Computed values

Calculations on the reaction IiPr → C9H15N2* + H* (by C-H scission; IiPr = 1,3-diisopropylimidazol-2-ylidene) on clean Ru(0001) (1.01 nm² cell) with r²SCAN+rVV10 (remark: not checked against measurements) yield an energy of the adsorbed products relative to the separated reactants, with surface annealing of -3.47 eV.

Calculations on a surface Si atom (bonded to 2 Si and 4 Ti, and to Hf of the adsorbate; level with the adsorbate-free surface's top heavy atom) beside intact adsorbed HfCp(NMe2)3 on pristine C54 TiSi₂(001) (coverage 0.64 per nm²) with r²SCAN+rVV10 (remark: the thin slab distorts; the surface is metastable, as it has a lower form; partly dissociated, with a bond stretched by over 18%) yield a length of the shortest silicon–silicon bond of 2.51 Å, a longest Si–Si bond length of 2.61 Å, a shortest Si-Ti bond distance of 2.60 Å, a max. Si-Ti bond distance of 2.78 Å and a Si–Hf bond length to the adsorbate of 2.78 Å.

Calculations on the gas-phase dissociative ionization e⁻ + SiMe(NCO) → SiMe⁺ + NCO + 2 e⁻ with CCSD(T)//ωB97X-D3(BJ) (remark: not checked against measurements) yield a thermodynamic threshold (T = 0 K) of 11.83 eV.

Calculations on the gas-phase reaction Pd(iPr-amd)2 → Pd(iPr-amd) + iPr-amd (iPr-amd: N,N'-diisopropylacetamidinato) with a collision-limit estimate on PBE0-D3(BJ) (remark: not checked against measurements) yield a maximum possible log10 k∞ at 200 °C, k∞ in s⁻¹ of -11.8, a maximum possible log10 k∞ at 300 °C, k∞ in s⁻¹ of -5.9 and a maximum possible log10 k∞ at 400 °C, k∞ in s⁻¹ of -1.7.